crystal, theory, remark, reaction energy with each species adsorbed separately [eV]
NH3* + F* → NH2* + HF* on Ru(0001), RPBE//rev-vdW-DF2, not checked against measurements, 0.56
CH3C(C)N(a) → CH3CC(a) + N(a) on the Mo(321) facet, r2SCAN+rVV10//rev-vdW-DF2, not checked against measurements, -0.95